Bi₃Sb₃Se₂Te₇ (space group No. 8) by r2SCAN+D3(BJ) => cell length a 22.23 Å, b lattice parameter 4.277 Å, lattice constant c 10.67 Å
YPtAu₂ (space group No. 119) by DFT (r2SCAN) => cell length a 4.153 Å, lattice constant c 8.668 Å
B2 NiMn (space group Pm-3m), In substituting for Mn, 1 in 16 by DFT (r2SCAN) => cell length a 2.933 Å, mean dopant-site bond length (CN = 8) 2.608 Å, ΔV_atom/V_atom 1.465 %
Mg3La4Ag (space group P4/mmm), In substituting for Ag, 1 in 4 by DFT (r2SCAN) => cell length a 3.978 Å, lattice constant c 15.55 Å, mean dopant-site bond length (CN = 8) 3.399 Å, ΔV_atom/V_atom 0.944 %
Ba₅NbN₄F₂ (space group No. 38), substitutional C on the N site (4-fold site), site fraction 1/16 by DFT (r2SCAN) => cell length a 7.925 Å, b lattice parameter 10.37 Å, lattice constant c 6.375 Å, average distance from the dopant site to its nearest neighbor 2.039 Å, ΔV_atom/V_atom -0.013 %
Cs2TlMnCl6 (space group Fm-3m) by DFT (r2SCAN) => cell length a 10.69 Å
In₇Al₂₈As₁₃SSb₂₁ (space group No. 146) by DFT (r2SCAN) => cell length a 11.35 Å, lattice constant c 52.40 Å
Zr₃NbAl₁₂ (space group No. 99), substitutional Sn on the Al site (site 2 of 8), site fraction 1/24 by DFT (r2SCAN) => cell length a 3.996 Å, lattice constant c 17.12 Å, mean dopant-site bond length (CN = 12) 2.906 Å, ΔV_atom/V_atom 1.504 %
TiO (space group Pm) by DFT (r2SCAN) => cell length a 7.652 Å, b lattice parameter 2.862 Å, lattice constant c 8.684 Å
La₂ZnVO₆ (space group No. 148) by hybrid DFT (HSE06) => cell length a 5.598 Å, lattice constant c 13.25 Å, density 6.789 g/cm³, average nearest-neighbor distance 2.030 Å, shortest interatomic distance 1.920 Å
TaMo3Ge4Si4 (space group Pm), Al substituting for Si (next to 3 Ge, 3 Mo, 2 Si and 2 Ta), 1 in 8 by DFT (r2SCAN) => cell length a 6.273 Å, b lattice parameter 3.387 Å, lattice constant c 8.628 Å, mean dopant-site bond length (CN = 10) 2.749 Å, ΔV_atom/V_atom 0.771 %
In₅GaP₆ (space group No. 1), substitutional Si on the P site (site 2 of 3), site fraction 1/18 by DFT (r2SCAN) => cell length a 5.825 Å, b lattice parameter 7.149 Å, lattice constant c 8.264 Å, mean dopant-site bond length (CN = 4) 2.519 Å, ΔV_atom/V_atom 0.400 %
Al₂TaNbO₈ (space group No. 8) by DFT (r2SCAN) => cell length a 12.13 Å, b lattice parameter 3.772 Å, lattice constant c 6.468 Å
WGe₂ (space group No. 139), substitutional Mg on the W site, site fraction 1/9 by DFT (r2SCAN) => cell length a 3.339 Å, lattice constant c 8.256 Å, mean dopant-site bond length (CN = 10) 2.783 Å, ΔV_atom/V_atom 1.866 %
Cu3SbSe4 (space group I-42m) by DFT (r2SCAN) => cell length a 5.661 Å, lattice constant c 11.31 Å; vs experiment: a = 5.654, c = 11.256 Å (tetragonal)
Na₂CrF₄ (space group No. 14), substitutional Br on the F site (3-fold site), site fraction 1/16 by hybrid DFT (HSE06) => cell length a 3.454 Å, b lattice parameter 9.915 Å, lattice constant c 5.833 Å, average distance from the dopant site to its nearest neighbor 2.511 Å, ΔV_atom/V_atom 8.487 %
Hf2Si (space group I4/mcm), Zr substituting for Hf, 1 in 16 by DFT (r2SCAN) => cell length a 6.563 Å, lattice constant c 5.178 Å, mean dopant-site bond length (CN = 15) 3.174 Å, ΔV_atom/V_atom 0.303 %
AgFeF4 (space group Cmcm), Sn substituting for Fe, 1 in 6 by DFT (r2SCAN) (remark: not the ground state) => cell length a 3.945 Å, b lattice parameter 11.23 Å, lattice constant c 7.595 Å, mean dopant-site bond length (CN = 6) 1.966 Å, ΔV_atom/V_atom 2.337 %
Ga₃PAs₂ (space group No. 36) by hybrid DFT (HSE06) => cell length a 3.957 Å, b lattice parameter 20.55 Å, lattice constant c 6.510 Å, density 4.894 g/cm³, average nearest-neighbor distance 2.410 Å, shortest interatomic distance 2.368 Å
SrCo₂Ga₉ (space group No. 191) by DFT (r2SCAN) => cell length a 7.809 Å, lattice constant c 3.881 Å
tungstenite (WS₂) (space group No. 194), substitutional Sn on the S site, site fraction 1/16 by r2SCAN+D3(BJ) => cell length a 3.164 Å, lattice constant c 12.93 Å, mean dopant-site bond length (CN = 3) 2.959 Å, ΔV_atom/V_atom 3.941 %
Ge2SnF8, sheet by hybrid DFT (HSE06) => cell length a 7.224 Å, b lattice parameter 9.493 Å, separation of the outermost nuclei along the surface normal 2.667 Å
CsBr (space group No. 194) by hybrid DFT (HSE06) => cell length a 5.059 Å, lattice constant c 8.891 Å, density 3.586 g/cm³, average nearest-neighbor distance 3.671 Å, shortest interatomic distance 3.671 Å; vs experiment: CsBr (CsCl type, Pm-3m): density = 4.44 g/cm³ (293 K)
chalcopyrite-type ZnSiP₂, substitutional Co on the Zn site, site fraction 1/8 by DFT (r2SCAN) => cell length a 5.362 Å, lattice constant c 10.44 Å, mean dopant-site bond length (CN = 4) 2.295 Å, ΔV_atom/V_atom -0.617 %